Calculated properties

## 15R-zinc sulfide, Ag_{Zn} (site 4 of 5), 1 of 15 replaced
HSE06 results
remark: doubtful: a missing or small moment may come from starting with too little spin, or none
calculated widest gap in the density of states around EF: 2.968 eV
calculated electronic gap between occupied and empty levels: 0.000 eV
lab value: undoped ZnS (β (cubic)): band gap 3.6 eV (direct)

## tetragonal intermetallic Zr8RhPd3 (No. 123), Pt_{Pd} (site 2 of 2), 1 of 12 replaced
PBEsol results
electronic density of states near the Fermi level (within about 0.4 eV): 0.750 states/eV per atom

## orthorhombic CsRb3Au4O4 (cesium rubidium gold oxide) (No. 44)
r2SCAN results
effective mass of electrons: 0.37 m0

## rhombohedral La2Se3 (lanthanum(III) selenide) (No. 167), (0001)-oriented surface, slab thickness = 13.0 Å
PBEsol results
conduction band minimum below the vacuum level: 4.57 eV